Computed values

Within r²SCAN, Y2FeZnC (space group P4/mmm) is found to have a DOS within ~0.4 eV of E_F of 0.440 states/eV per atom.

Sr3S2Se (space group P-3m1, #164) was studied in PET-OMAD-S (machine-learned potential) (remark: without LO-TO splitting), where its highest Γ-point phonon frequency equals 253 cm⁻¹.

Within GGA-PBEsol, PdCsO6Br (space group P312, #149) is found to have an elastic stiffness c33 of 63.84 GPa, an elastic stiffness c44 of 11.87 GPa, a VRH Poisson's ratio of 0.308, a longitudinal wave speed c_L in a polycrystal of 4.384 km s⁻¹, a polycrystalline transverse sound velocity of 2.309 km s⁻¹ and a θ_D^el of 303.4 K.

lead(IV) sulfide (space group R-3m, #166) was studied in LDA (VWN), where its DOS within ~0.2 eV of E_F equals 0.517 states/eV per atom.

NaK2As (space group F-43m, #216) was studied in GGA-PBEsol, where its optical anisotropy Δn (n_e − n_o) equals 0.000.

TiOs2Si (space group Fm-3m) was studied in GGA-PBEsol (remark: without LO-TO splitting), where its highest Γ-point phonon frequency equals 303 cm⁻¹.

Within GW (G0W0 from PBE), lithium zinc antimonide (space group F-43m, #216) is found to have a calculated minimum direct band gap of 1.461 eV.

In4BSb5 (space group Imm2, #44) (+0.5% biaxial strain in the (001) plane) was studied in rMS-RPBEl, where its DOS within ~0.2 eV of E_F equals 0.046 states/eV per atom.

Within GGA-PBEsol, Ga2Al2As3P (space group R3m) is found to have a ΔE_f of -0.40 eV per atom.

GaInPSb (space group P2_1/m, #11) (on the lattice of InAlPSb) was studied in GGA-PBEsol (remark: without LO-TO splitting), where its highest Γ-point phonon frequency equals 306 cm⁻¹.

HgGeS (space group P3m1) (+2.4% biaxial strain in the (0001) plane) was studied in r2SCAN+rVV10 (remark: without LO-TO splitting), where its highest Γ-point phonon frequency equals 361 cm⁻¹.

IrPt (space group Pm-3m) was studied in MACE-MPA-0 (machine-learned potential), where its V/N equals 15.6 Å3/atom.

Within PET-OMat-S (machine-learned potential), Al3Ga2TlAs6 (space group P3m1, #156) is found to have a ΔE_f of -0.30 eV per atom.

Within HSE, In3MgBa2 (space group Cm, #8) is found to have a DOS within ~0.2 eV of E_F of 0.414 states/eV per atom, a polycrystalline shear modulus in the Voigt-Reuss-Hill approximation of 21.90 GPa, a Young's modulus (Voigt–Reuss–Hill average) of 53.11 GPa, a VRH Poisson's ratio of 0.213, a longitudinal wave speed c_L in a polycrystal of 3.342 km s⁻¹ and a polycrystalline transverse sound velocity of 2.019 km s⁻¹.

Within GGA-PBEsol, Hf3Ru3BP2 (space group P-62m) is found to have a DOS within ~0.2 eV of E_F of 0.410 states/eV per atom, a polycrystalline shear modulus in the Voigt-Reuss-Hill approximation of 126.0 GPa, a Young's modulus (Voigt–Reuss–Hill average) of 321.9 GPa, an elastic stiffness c11 of 404.6 GPa, an elastic stiffness c12 of 150.9 GPa and an elastic stiffness c13 of 177.7 GPa.

α-krypton difluoride was studied in HSE06+D3, where its wavenumber of the lowest-lying optical phonon at the Brillouin zone centre (negative if imaginary) equals 118.5 cm⁻¹.